DFT results

Within LDA, TiSe2 (P42/mnm) is found to have an enthalpy of formation of -1.03 eV/atom.
Co2NiGa (P4/mmm, No. 123) was studied in SCAN, where its density of electronic states g(E) within roughly 0.2 eV on either side of the Fermi level equals 0.505 states/eV per atom, its average electron speed at the Fermi level equals 2.590 10⁵ m/s, its spin polarisation in the vicinity of the Fermi level equals -51.95 % and its maximum site-projected spin moment equals 1.670 Bohr magnetons.
Within rVV10, C2H6Cl2SO (P21, No. 4) is found to have a bulk modulus B of 12 GPa.
CsLiZnTe2 (I-4m2) was studied in LDA, where its θD from the mean sound velocity equals 201.3 K.
Zr4Si4Te2SeS (Imm2) was studied in r²SCAN, where its density of electronic states g(E) within roughly 0.4 eV on either side of the Fermi level equals 0.157 states/eV per atom.
MgPb4SSe4 (I4/m, No. 87) (under 6 GPa) was studied in BEEF-vdW, where its directional harmonic mean hole mass ⟨1/mh*⟩⁻¹ equals 0.202 m_0.
Within MACE-MPA-0 (machine-learned potential), LaAu2Zn2 (I4/mmm, No. 139) (remark: without LO-TO splitting) is found to have an ω_max(Γ) of 142 1/cm.
Ba3SrFe2Se9 (P3m1, No. 156) was studied in r²SCAN (remark: not the ground state), where its density of electronic states g(E) within roughly 0.4 eV on either side of the Fermi level equals 0.495 states/eV per atom, its G_Hill equals 5.12 GPa, its Hill Young's modulus EH equals 14.70 GPa, its maximum site-projected spin moment equals 3.437 Bohr magnetons and its VRH Poisson's ratio equals 0.436.
Within PBEsol, Na2ZrF6 (sodium hexafluorozirconate) (P-31m, No. 162) is found to have a bulk modulus B of 44 GPa.
BaLaPSe (R3m) was studied in PBEsol, where its enthalpy of formation equals -1.72 eV/atom.
Within r²SCAN, TiCo2Si6 (P-3m1, No. 164) (-3% (11-20) biaxial strain) is found to have an a-axis lattice constant of 3.589 Å, a unit-cell edge length c of 10.51 Å, a density of 4.610 g cm⁻³, an avg. NN distance rNN of 2.265 Å, a minimum distance from Ti to its nearest neighbors of 2.548 Å and a longest Ti–neighbour distance in the first coordination sphere of 2.780 Å.
Within r²SCAN, Sr2Ni3O5 (Cmmm, No. 65) is found to have a density of 5.553 g cm⁻³, an avg. NN distance rNN of 2.022 Å, an a-axis lattice constant of 3.758 Å, a unit-cell parameter b of 19.40 Å, a unit-cell edge length c of 3.538 Å and a mean distance between the nickel site and the 4 closest atoms of 1.894 Å.